DFT results

With r2SCAN, we obtain for InRuO4 (space group P21/c, #14) (T/K = 300) a phonon frequency at which cumulative κ_lat reaches 50% of the total of 70 1/cm and a phonon frequency at which cumulative κ_lat reaches 90% of the total of 194 1/cm.
Calculations on Mg4AgZn (space group I422, #97) with r2SCAN (remark: without LO-TO splitting) yield a highest Γ-point phonon frequency of 247 1/cm.
Calculations on holes in Mg3In2S6 (space group R3, #146) with HSE06 with spin–orbit coupling yield a S at carrier concentration 1e+18 cm⁻³ and T = 600 K of 693 uV/K, a S at carrier concentration 1e+19 cm⁻³ and T = 600 K of 495 uV/K, a S at carrier concentration 1e+20 cm⁻³ and T = 600 K of 299 uV/K and a S at carrier concentration 1e+21 cm⁻³ and T = 600 K of 116 uV/K.
With r2SCAN+rVV10, we obtain for C18H20MnN4O8 (space group P-1, #2) a vibrational contribution to the free energy at 50 K of 204 meV/atom, a vibrational contribution to the free energy at 100 K of 202 meV/atom, a vibrational contribution to the free energy at 200 K of 196 meV/atom, a vibrational contribution to the free energy at 298 K of 187 meV/atom, a vibrational contribution to the free energy at 600 K of 137 meV/atom and a vibrational contribution to the free energy at 1000 K of 34 meV/atom.
Calculations on CaO (calcium oxide) (space group P63/mmc, #194) (T/K = 300) with r2SCAN yield a phonon frequency at which cumulative κ_lat reaches 50% of the total of 146 1/cm and a phonon frequency at which cumulative κ_lat reaches 90% of the total of 262 1/cm.
With r2SCAN, we obtain for RbBiF6 (rubidium hexafluorobismuthate) (space group R-3, #148) a specific heat at constant volume at 298 K of 0.422 J g⁻¹ K⁻¹.
With r2SCAN with spin–orbit coupling, we obtain for holes in Cd4TeSe3 (space group R3m, #160) (remark: The undoped crystal's own electrons and holes change the coefficient by 10 μV/K or more up to 10¹⁹ per cm³ at 600 K and up to 10¹⁹ at 900 K, and the second set's often at heavier doping and lower temperature too. Those values, of which some even have their sign reversed, hang on the gap, and on giving electrons and holes the same relaxation time. r2SCAN usually makes a gap too narrow. HSE06 gives these bands a gap of 0.63 eV) a maximum PF/τ at 900 K with a Seebeck coefficient of at least 100 μV/K in magnitude of 7.7 ×10¹⁰ W/(m K² s).
Calculations on LiV(PO4)F (space group P-1) with r2SCAN+U (remark: without LO-TO splitting) yield a highest Γ-point phonon frequency of 1113 1/cm.
With r2SCAN, we obtain for Y(CN2)F (space group Cmcm) a 1D u_rms(Y) at 0 K of 0.037 angstrom, a 1D u_rms(C) at 0 K of 0.054 angstrom, a 1D u_rms(N) at 0 K of 0.059 angstrom and a 1D u_rms(F) at 0 K of 0.059 angstrom.
Calculations on La3AlS6 (space group Cmc21) with r2SCAN yield a refractive index for light polarized along the a axis of 2.361, a refractive index nb (E ∥ b) of 2.327 and a refractive index for polarisation parallel to the c-axis of 2.375.
With r2SCAN, we obtain for PtIn6Ge2O9 (space group Fm-3m) (at 300 K) a phonon frequency at which cumulative κ_lat reaches 50% of the total of 45 1/cm and a phonon frequency at which cumulative κ_lat reaches 90% of the total of 164 1/cm.
With r2SCAN, we obtain for BeGaAlSe4 (space group I-4, #82) (T/K = 600) a median mean free path of heat-carrying phonons of 58 nm, a median group velocity vg of the heat carriers of 2.6 km s⁻¹ and a median lifetime of heat-carrying phonons of 22 ps.
Calculations on double perovskite Ba2LuIrO6 with r2SCAN yield an absolute value of the spin moment μS at the Ir site (SOC included) of 0.73 μ_B and a total spin moment M_spin with spin–orbit coupling (SOC) of 1.75 μB per formula unit.
Calculations on SrLaAuTe2Se (space group Cmcm, #63) with r2SCAN with spin–orbit coupling (remark: The undoped crystal's own electrons and holes change the coefficient by 10 μV/K or more up to 10¹⁸ per cm³ at 900 K, and the second set's often at heavier doping and lower temperature too. Those values hang on the gap, and on giving electrons and holes the same relaxation time. r2SCAN usually makes a gap too narrow. HSE06 gives these bands a gap of 1.34 eV) yield a σ/τ at zero doping and T = 600 K of 0.00013 ×10¹⁸ per Ω m s and a σ/τ at zero doping and T = 900 K of 0.0081 ×10¹⁸ per Ω m s.
Calculations on VO(AsO4) (space group P21/c) (at 600 K) with r2SCAN+rVV10 yield a phonon thermal conductivity in the a direction inside one 100 nm grain of 4.2 W m-1 K-1, an intragranular κ_lat along the b axis (grain size 100 nm) of 1.2 W m-1 K-1 and a lattice thermal conductivity κL of an individual 100 nm crystallite along the c axis of 4.0 W m-1 K-1.
With r2SCAN and HSE06, we obtain for K2ReF8 (space group Pnma) a static dielectric constant ε0 of 5.4.
Calculations on YbAg (space group Pm-3m, #221) with r2SCAN yield a computed band-gap energy of 0.00 eV.
With r2SCAN with spin–orbit coupling, we obtain for electrons in Zn2NF (space group Pna21) a S at carrier concentration 1e+18 cm⁻³ and T = 900 K of -512 uV/K, a S at carrier concentration 1e+19 cm⁻³ and T = 900 K of -316 uV/K and a S at carrier concentration 1e+20 cm⁻³ and T = 900 K of -139 uV/K.
Calculations on Na2Se2 (sodium diselenide) (space group P63/mmc, #194) with HSE06 with spin–orbit coupling yield an undoped electrical conductivity over relaxation time along the a axis at 900 K of 0.0015 ×10¹⁸ per Ω m s and an undoped conductivity σ along lattice vector c divided by scattering time τ at 900 K of 0.0029 ×10¹⁸ per Ω m s.
Calculations on AuGeP (space group C2, #5) with r2SCAN yield a longitudinal e_max of 0.26 C/m2, a highest longitudinal piezoelectric charge constant d of 2.0 pC/N, a maximum shear piezoelectric charge constant of 4.8 pC/N, an abs(dh) of 0.2 pC/N, an effective g33 along the optimum direction of 9.3 mV m/N and a maximum thickness-mode electromechanical coupling coefficient k_t² of 0.1 %.
Calculations on NZP-type calcium titanium phosphate with r2SCAN yield a 1D u_rms(Ca) at 298 K of 0.137 angstrom, a 1D u_rms(Ti) at 298 K of 0.067 angstrom, a 1D u_rms(P) at 298 K of 0.069 angstrom and a 1D u_rms(O) at 298 K of 0.105 angstrom.
With r2SCAN+rVV10, we obtain for La4N2Se3 (space group C2/c, #15) (T/K = 300) a lattice thermal conductivity along the a axis of 2.5 W m-1 K-1, a κph ∥ b of 2.6 W m-1 K-1 and a lattice thermal conductivity along the c axis of 2.5 W m-1 K-1.
With r2SCAN, we obtain for La2Zn6Ge3 (space group P-62m, #189) a (s11 + s12) at T = 0 K of 5.68 1/TPa, a S13 at 0 K of -1.68 1/TPa and a S33 at 0 K of 7.83 1/TPa.
With r2SCAN, we obtain for Ba4InSbO8 (space group Cmmm) an average vibrational frequency of the barium atoms of 105 1/cm, an average vibrational frequency of the indium atoms of 183 1/cm, an average vibrational frequency of the antimony atoms of 244 1/cm and an average vibrational frequency of the oxygen atoms of 355 1/cm.